{"compound": "O3WZn", "space_group": "C2/m", "method": "PBE", "wavenumber of the lowest-lying optical phonon at the Brillouin zone centre (negative if imaginary) [cm-1]": 91.55}
{"compound": "TeSe5", "space_group": "C2", "system": "at 4.5 GPa", "method": "PET-OMAD-S+D3(BJ) (machine-learned potential)", "wavenumber of the lowest-lying optical phonon at the Brillouin zone centre (negative if imaginary) [cm-1]": 49.69}
{"compound": "AsCd2I", "space_group": "R3m", "method": "SevenNet-l3i5+D3(BJ) (machine-learned potential)", "wavenumber of the lowest-lying optical phonon at the Brillouin zone centre (negative if imaginary) [cm-1]": 25.13}
{"compound": "PbTiO3", "space_group": "P63/mmc", "system": "on the lattice of BaTiO3", "method": "PBEsol", "wavenumber of the lowest-lying optical phonon at the Brillouin zone centre (negative if imaginary) [cm-1]": -123.7}